When a freestanding sheet of Ti3SnS8 is calculated with r²SCAN (remark: doubtful: it includes the strain energy of another functional's geometry), the ΔE_f is -1.2 eV per atom.